DFT results

r²SCAN run on AlVZr₂N (space group No. 123) finished: wavelength of the reflectance dip = 530 nm, R_min at the reflectivity dip = 48 %
r2SCAN+rVV10 run on Au₃Pr₃Sb₄ (space group No. 220) finished: B/G ratio = 1.93, longitudinal speed of sound = 3.85 km/s, transverse speed of sound = 2.13 km/s, Debye-averaged speed of sound = 2.37 km/s, characteristic Debye temperature Θ = 240 K, glass limit of κ_lat = 0.52 W/m·K
r²SCAN run on Mg3Au6In (space group P21/m) finished: volume per atom = 18 Å³/atom
r²SCAN run on ordered ScAs₀.₅P₀.₅ (space group No. 194) finished: average Sc Bader charge = 1.69 e, average As Bader charge = -1.61 e, average P Bader charge = -1.77 e